First-principles data

| Formula | System | Theory | Remark | Solution energy (taking up wurtzite InN and giving off wurtzite AlN) [eV per In] |
|---|---|---|---|---|
| a free-standing (0001) film of 7 cation layers cut from wurtzite (P63mc) AlN | 2×2 cell, with 3 × (OH⁻ added on the positive face and H⁺ added on the negative face), doped with 1 In for Al per 33 Å² cell, dopants in the outermost cation layer at the polarization's negative face | r²SCAN+rVV10 | not checked against measurements | 0.719 |